Simulation summary

NaPrF₄ (space group P3)
functional: r²SCAN+rVV10
ρ: 5.04 g/cc
E_hull (compound itself excluded from the hull): -3 meV atom⁻¹

Li₂MgTl (space group F4̄3m)
functional: r2SCAN meta-GGA
ρ: 5.16 g/cc
E_hull (compound itself excluded from the hull): 5 meV atom⁻¹
E_coh per atom: 1.99 eV atom⁻¹
total DOS at the Fermi energy: 0.28 per eV per atom

BeMn₂Si₂O₇ (space group P4̄2₁m)
functional: r2SCAN meta-GGA
ρ: 3.79 g/cc
E_hull (compound itself excluded from the hull): 69 meV atom⁻¹
E_coh per atom: 5.89 eV atom⁻¹

MnSnO₃ (space group R3c)
functional: r²SCAN+U
ρ: 6.23 g/cc
E_hull (compound itself excluded from the hull): 14 meV atom⁻¹

Cu₂SbSe₄ (space group I4̄2m)
functional: DFT (PBEsol)
ρ: 5.80 g/cc
total DOS at the Fermi energy: 0.60 per eV per atom

ScCO₃(OH) (space group C2/m)
functional: r²SCAN+D4
ρ: 2.34 g/cc
E_hull (compound itself excluded from the hull): 73 meV atom⁻¹

LiInSn₄ (space group P4/mmm)
functional: r2SCAN meta-GGA
ρ: 6.28 g/cc
E_hull (compound itself excluded from the hull): 173 meV atom⁻¹
E_coh per atom: 2.81 eV atom⁻¹
total DOS at the Fermi energy: 0.37 per eV per atom

α-GeTe (space group R3m)
functional: vdW-DF3-opt2
ρ: 6.07 g/cc
experiment: density 6.14 g/cm³